First-principles data

polar orthorhombic (Pca21) HfO2 with La on 6.25% of the cation sites, compensating vacancies on 1.56% of the O sites and uncompensated vacancies on 3.12% of the O sites (stress-free, one quasi-random Hf30La2O61 cell, uniform polarization reversal with oxygen crossing the cation planes, through Pbcm) was studied in LDA (remark: not checked against measurements; an electronic state is unsure; a structure wasn't relaxed in its final electronic state), where its energy of the reversed state relative to the start, with the dopants left in place equals 7.4 meV per formula unit. Within r2SCAN, ferroelectric Pca21-phase Hf0.5Zr0.5O2 with uncompensated V_O (3.12% of O sites) ((111) layer under equibiaxial strain of +2%, one Hf16Zr16O62 special quasi-random cell, domain-wall-free switching with interchange of spacer and polar sublayers) (remark: not checked against measurements) is found to have an energy of the reversed state relative to the start, with the dopants left in place of 12.9 meV per formula unit and a spontaneous polarization (half the charge switched along c) of 47.0 μC/cm². Ti-substituted Pca2₁ HfO2, 6.25% of cation sites (uniform switching through the tetragonal structure, (001) film, ε_biax = +1%, one quasirandom Hf30Ti2O64 cell) was studied in LDA (remark: not checked against measurements; the tetragonal structure is no minimum here, so the path may pass by others), where its energy of the reversed state relative to the start, with the dopants left in place equals 1.9 meV per formula unit and its spontaneous polarization (half the charge switched along c) equals 54.1 μC/cm². the polar Pca2₁ phase of HfO2 with 6.25 cat.% Sc and H on 3.12% of anion sites (stress-free cell, one SQS of composition Hf30Sc2O62H2, uniform +P to -P reversal, polar ↔ spacer layers) was studied in r2SCAN (remark: not checked against measurements), where its energy of the reversed state relative to the start, with the dopants left in place equals 19.3 meV per formula unit and its spontaneous polarization (half the charge switched along c) equals 50.4 μC/cm². Within r2SCAN, polar o-HfO2 with 12.5% of the cations replaced by Al and 3.12% of the O sites left vacant as compensation ((111) layer under equibiaxial strain of -2%, one Hf28Al4O62 special quasi-random cell, domain-wall-free switching with interchange of spacer and polar sublayers) (remark: not checked against measurements; a more distorted form of the stress-free polar phase is lower) is found to have an energy of the reversed state relative to the start, with the dopants left in place of -20.9 meV per formula unit and a spontaneous polarization (half the charge switched along c) of 34.7 μC/cm². Within r2SCAN+rVV10, Ti-substituted Pca2₁ ZrO2, 12.5% of cation sites ((111) layer under equibiaxial strain of +2%, one Zr28Ti4O64 special quasi-random cell, domain-wall-free switching with interchange of spacer and polar sublayers) (remark: not checked against measurements; the polar phase is strongly distorted) is found to have an energy of the reversed state relative to the start, with the dopants left in place of -1.7 meV per formula unit, a spontaneous polarization (half the charge switched along c) of 34.9 μC/cm² and a spontaneous polarization (normal to the film) of 19.9 μC/cm². Within r2SCAN+rVV10, polar o-ZrO2 with 6.25% of the cations replaced by Nd and 1.56% of the O sites left vacant as compensation (uniform switching through the tetragonal structure, (001) film, ε_biax = +2%, one quasirandom Zr30Nd2O63 cell) (remark: not checked against measurements; the tetragonal structure is distorted) is found to have an energy of the reversed state relative to the start, with the dopants left in place of 25.8 meV per formula unit and a spontaneous polarization (half the charge switched along c) of 39.2 μC/cm². Si-substituted Pca2₁ Hf0.75Zr0.25O2, 3.12% of cation sites (stress-free cell, one SQS of composition Hf23Zr8SiO64, uniform +P to -P reversal, polar ↔ spacer layers) was studied in r2SCAN+rVV10 (remark: not checked against measurements), where its energy of the reversed state relative to the start, with the dopants left in place equals -1.4 meV per formula unit and its spontaneous polarization (half the charge switched along c) equals 48.7 μC/cm². polar o-Hf0.75Zr0.25O2 with 6.25% of the cations replaced by Ga and 1.56% of the O sites left vacant as compensation (stress-free cell, one SQS of composition Hf23Zr7Ga2O63, uniform +P to -P reversal, polar ↔ spacer layers) was studied in r2SCAN+rVV10 (remark: not checked against measurements), where its energy of the reversed state relative to the start, with the dopants left in place equals 20.3 meV per formula unit and its spontaneous polarization (half the charge switched along c) equals 45.8 μC/cm². Ce-substituted Pca2₁ Hf0.5Zr0.5O2, 12.5% of cation sites (uniform switching through the tetragonal structure, (001) film, ε_biax = +2%, one quasirandom Hf14Zr14Ce4O64 cell) was studied in PBEsol (remark: not checked against measurements), where its energy of the reversed state relative to the start, with the dopants left in place equals 2.8 meV per formula unit and its spontaneous polarization (half the charge switched along c) equals 41.7 μC/cm². Within r2SCAN, Ti-substituted Pca2₁ HfO2, 12.5% of cation sites (uniform switching through the tetragonal structure, (001) film, ε_biax = 0%, one quasirandom Hf28Ti4O64 cell) (remark: not checked against measurements) is found to have an energy of the reversed state relative to the start, with the dopants left in place of 3.6 meV per formula unit and a spontaneous polarization (half the charge switched along c) of 50.6 μC/cm². polar o-HfO2 co-doped on the cation sublattice with Sc (6.25%) and V (6.25%) (stress-free cell, one SQS of composition Hf28Sc2V2O64, uniform +P to -P reversal, polar ↔ spacer layers) was studied in r2SCAN+rVV10 (remark: not checked against measurements), where its energy of the reversed state relative to the start, with the dopants left in place equals -4.0 meV per formula unit and its spontaneous polarization (half the charge switched along c) equals 45.9 μC/cm².